Simulation summary

Calculations on a surface Hf atom (bonded to 4 O, and to C of the adsorbate; 0.8 Å below the adsorbate-free surface's top heavy atom) beside intact adsorbed C2H4 on clean monoclinic HfO₂(001) surface (adsorbate coverage of 0.95 per nm²) with r2SCAN+rVV10 (remark: the surface is metastable, as it has a lower form; a bond of the surface opens) yield a shortest bond length Hf-O of 1.92 Å, a longest bond length Hf-O of 2.31 Å and a bond length Hf-C (to the adsorbate) of 2.28 Å.